According to PBEsol on rescaled r2SCAN geometries, cleavage along a (01-12) plane decorated with H interstitials in Al2O3 (space group R-3c) (corundum-type structure, 2.05 H per nm² or 1 per 2 primitive cells of the plane, neutral cell, cut between atomic planes 1.35 Å apart, with O outermost on both sides) (remark: not checked against measurements; may depend on the slab's thickness) has a change in relaxed ideal work of fracture per H atom (energy at the new surface minus that in the bulk, negative if embrittling) of -1.96 eV, a relaxed (W_sep − W_sep,pure)/W_sep,pure of -17.3 % and a relaxed cleavage energy (sum over both faces) of 3.04 J m-2.